We ran r2SCAN+rVV10 on the reaction Ge-S + HBr → Ge-Br + H-S of one molecule with one Ge-S bond in amorphous GeS2 (at one 2.27 Å bond picked as typical, with the attacked Ge bonded to 4 S, and the leaving S to 2 Ge at an angle of 82° to the bond, before the molecule comes) (remark: a learned potential made the glass) and found that its Bader charge on the attacked Ge atom is 1.38 e and its net Bader charge on the departing S is -0.74 e.
When the reaction Ge-Se + H2O → Ge-OH + H-Se of one molecule with one Ge-Se bond in non-crystalline GeSe (state: before adding the molecule, site: one bond picked for low E_TS, r = 2.52 Å, attacked Ge coordination: 3 Se, leaving Se coordination: 2 Ge at 89° to the bond) is calculated with r2SCAN+rVV10 (remark: a learned potential made the glass), the Bader charge on the attacked Ge atom is 0.71 e and the net Bader charge on the departing Se is -0.58 e.